DFT results

1. InAl3Se2Te4 in Imm2: LDA (remark: doubtful: it includes the strain energy of another functional's geometry) formation energy from the elements -0.22 eV/atom
2. Pt8Cd in I4/mmm: GGA-PBEsol formation energy from the elements -0.08 eV/atom
3. monoclinic AlGa3Sn4Se4 in #6: rVV10 formation energy from the elements -0.25 eV/atom
4. tetragonal Pt2Ir3Al5 in #123: mBEEF (remark: doubtful: it includes the strain energy of another functional's geometry) formation energy from the elements -1.10 eV/atom